DFT results

- WMo2 (space group Fmmm), on the lattice of NbMo2: DFT-PBE νH 0.293, longitudinal sound velocity vl (polycrystalline) 5.559 km s⁻¹, isotropic aggregate VS 3.010 km s⁻¹, θD from elastic constants 393.0 K
- ordered InP0.25Sb0.75 (space group P-4m2, #115): DFT-r2SCAN K0 48 GPa
- KSrNbTaO6 (space group F-43m, #216), constrained to the KSrNbBiO6 lattice: DFT-r2SCAN average DOS within approximately ±0.2 eV of the Fermi level 0.212 states/eV per atom
- AuIn3 (space group Pm-3n, #223), constrained to the AuTl3 lattice: r2SCAN+SOC average DOS within approximately ±0.2 eV of the Fermi level 0.391 states/eV per atom
- ordered Hf0.5Ti0.5O2 (space group I-4m2, #119): DFT-PBEsol electron band mass 0.76 m₀
- CoPd (space group P3m1, #156), FM: DFT-r2SCAN net magnetic moment μ 1.09 μB/atom; vs experimental value: CoPd (phase not stated): saturation moment per atom = 1.16 μB
- InS (space group R3m, #160): HSE06@PBE calculated E_gap 1.55 eV; vs experimental value: InS (orthorhombic, Pnnm): band gap = 1.9 eV
- Tl2Na2PBr (space group P4mm): MS2 calculated E_gap 0.33 eV
- HgSnSeTe (space group P4/mmm): PET-MAD-S 1.6 (machine-learned potential) average volume per atom 27.9 Å3/atom
- AlP (space group R-3m, #166): HSE06@PBE calculated E_gap 1.30 eV; vs experimental value: AlP (F-43m): band gap = 2.45 eV (300 K, indirect)
- TiNbSiGe (space group Pmmm, #47): DFT-PBE average DOS within approximately ±0.2 eV of the Fermi level 0.558 states/eV per atom
- MgCd2SSe2 (space group Imm2, #44): PET-OMAD-S (machine-learned potential) (remark: without LO-TO splitting) highest-frequency Γ mode without LO–TO splitting 330 1/cm